Computed values

Crystal  Symmetry  System  Functional  Remark  Substitution energy [eV]
HfTa3C4  Pm-3m  O substituting for C (next to 2 Hf and 4 Ta), 1 in 16  SevenNet-l3i5 (machine-learned potential)  -  -1.80
HfPtSi  Pnma  Co on the Pt site, 1 in 8  BLYP  doubtful: it includes the strain energy of another functional's geometry  0.76